Calculations on an isolated slab with 6 metal-atom layers built from bulk ferroelectric Pca21 ZrO2 in the (001) orientation (polar c direction, each 53 Å² 1×2 cell carrying 2 OH⁻ on its positive polar surface and as many H⁺ on its negative one, with 1 Hf in place of Zr in the outermost cation plane on the positive side) with r2SCAN on r2SCAN+rVV10 geometries (remark: the same calculation in r2SCAN+rVV10 missed its lab check) yield a segregation energy from the film's middle (negative if favorable) of 0.018 eV per Hf.